DFT results

We ran r²SCAN+rVV10 on CoVO(PO4) (space group C2/c) and found that its largest atomic moment is 2.55 μB, its magnetisation is 0.13 T and its lead of parallel spins over the best other order is -28 meV per magnetic atom. When CrOCl (space group Pmmn) is calculated with r²SCAN+U+rVV10 (remark: the magnetic order is undecided), the largest atomic moment is 2.46 μB, the magnetisation is 0.74 T and the lead of parallel spins over the best other order is 0.1 meV per magnetic atom. We ran r²SCAN on U5Ge4 (space group P6_3/mcm) and found that its largest atomic moment is 2.70 μB, its magnetisation is 0.84 T, its size of the spin polarisation at Fermi level is 76 % and its lead of parallel spins over the best other order is 28 meV per magnetic atom. We ran r²SCAN+rVV10 on Sr2GaOsO6 (space group R-3m) and found that its largest atomic moment is 1.29 μB and its magnetisation is 0.29 T.